Calculated properties

Within LAK, Ni2HfAs2 (P-3m1) is found to have a density of states within about 0.2 eV of the Fermi level of 0.538 states/eV per atom.